DFT results

IrZnGa (space group P-62m); r2SCAN+SOC; density of states within about 0.2 eV of the Fermi energy: 0.357 states/eV per atom
Ir₄LaGe₆ (space group I4̄2m), (001) surface, 8.9 Å slab; HSE06; density of states within about 0.2 eV of the Fermi energy: 0.275 states/eV per atom
ZnPt₂LaSi (space group P4/nmm), (100) surface, 6.3 Å slab; r2SCAN+SOC; density of states within about 0.2 eV of the Fermi energy: 0.474 states/eV per atom
GaZnIr₂ (space group P4/mmm), (110) surface, 6.4 Å slab; HISS; density of states within about 0.2 eV of the Fermi energy: 0.280 states/eV per atom
TiAl3, (111) film, about 11 Å thick, with Co for the outermost Al; HSE06; density of states within about 0.2 eV of the Fermi energy: 0.454 states/eV per atom
Zr₂Si (space group P6̄2m), (101̄0) surface, 19.0 Å slab; r2SCAN+SOC; density of states within about 0.2 eV of the Fermi energy: 0.746 states/eV per atom
ZnAgPdBa (space group R3m); rev-vdW-DF2; density of states within about 0.2 eV of the Fermi energy: 0.402 states/eV per atom; Fermi-surface average of vF: 5.651 10⁵ m/s
TaTe₅ (space group Cmcm), ultrathin sheet, 2 monolayers; rVV10; density of states within about 0.2 eV of the Fermi energy: 0.496 states/eV per atom
GaIn₂Sr₄ (space group R3̄m), (101̄1) surface, 4.8 Å slab; r2SCAN; density of states within about 0.2 eV of the Fermi energy: 1.486 states/eV per atom
AlCuIrTi (space group F4̄3m), (110) surface, 10.7 Å slab; PBEsol; density of states within about 0.2 eV of the Fermi energy: 0.702 states/eV per atom
NiPtFe₄, film, in (110) orientation,, thickness: approx. 8 Å, indexing: ordered cell, substitution: Co for outermost Fe; r2SCAN; density of states within about 0.2 eV of the Fermi energy: 0.651 states/eV per atom; spin polarization near the Fermi level: -53.62 %; largest atomic spin magnetic moment: 3.086 μ_B
AlGaBa (space group P6̄m2), (112̄0) surface, 8.9 Å slab; SCAN+rVV10 (remark: doubtful); density of states within about 0.2 eV of the Fermi energy: 0.531 states/eV per atom
Pt₄RhV₅ (space group P4/mmm), (110) surface, 7.6 Å slab; HSE12s; density of states within about 0.2 eV of the Fermi energy: 0.907 states/eV per atom
U2Pt2In (space group P42/mnm), (100) surface, 14.8 Å film; PBEsol; density of states within about 0.2 eV of the Fermi energy: 2.045 states/eV per atom; largest atomic spin magnetic moment: 2.050 μ_B
Al₂CoRu₂ (space group I4/mmm); r2SCAN (remark: doubtful); density of states within about 0.2 eV of the Fermi energy: 0.341 states/eV per atom; spin polarization near the Fermi level: -1.24 %
Fe4Pt4Ni (space group I4/mmm), (100) surface, 4.0 Å film; HISS; density of states within about 0.2 eV of the Fermi energy: 0.313 states/eV per atom; largest atomic spin magnetic moment: 3.507 μ_B
Hf2Zr3Rh3 (space group Immm); MGGAC; density of states within about 0.2 eV of the Fermi energy: 0.872 states/eV per atom
Mn₂Sc₂CSi₂ (space group I4/mmm), (100) surface, 3.8 Å slab; r2SCAN; density of states within about 0.2 eV of the Fermi energy: 0.484 states/eV per atom; spin polarization near the Fermi level: 11.63 %; largest atomic spin magnetic moment: 3.880 μ_B
Al₃CoTi₄ (space group Cm), (010) surface, 6.0 Å slab; HISS; density of states within about 0.2 eV of the Fermi energy: 0.511 states/eV per atom
Ni₃Rh₂ (space group R3̄m), (0001) surface, 10.3 Å slab; r2SCAN; density of states within about 0.2 eV of the Fermi energy: 0.928 states/eV per atom; spin polarization near the Fermi level: -58.42 %; largest atomic spin magnetic moment: 1.013 μ_B
PbLa (space group I4₁/amd), (001) surface, 22.1 Å slab; PBEsol; density of states within about 0.2 eV of the Fermi energy: 0.643 states/eV per atom
YNi2Zn4, (100) film, about 10 Å thick (on the ordered crystal's own axes), with Hg for the outermost Zn; HSE06 (remark: doubtful); density of states within about 0.2 eV of the Fermi energy: 0.442 states/eV per atom
VNb₂TaN₄ (space group P6̄m2), (112̄0) surface, 4.3 Å slab; EV93; density of states within about 0.2 eV of the Fermi energy: 0.784 states/eV per atom
Sc2ZnAl3 (space group P63/mmc), (10-10) surface, 13.8 Å film; HSE06; density of states within about 0.2 eV of the Fermi energy: 0.575 states/eV per atom